Simulation summary

Pt₅TlP [P4/mmm], r²SCAN geometry by hybrid DFT (HSE06) => average Fermi velocity 8.06 ×10⁵ m/s